Cs$_4$Th$_2$P$_6$S$_{18}$ (space group No. 2) was studied in r2SCAN+rVV10, where its mean Bader basin volume (Cs) equals 38.0 Å³, its mean Bader basin volume (Th) equals 20.5 Å³, its mean Bader basin volume (P) equals 10.8 Å³ and its mean Bader basin volume (S) equals 30.1 Å³.
AlW (space group No. 227) was studied in DFT-r2SCAN, where its mean Bader basin volume (W) equals 22.8 Å³ and its mean Bader basin volume (Al) equals 7.3 Å³.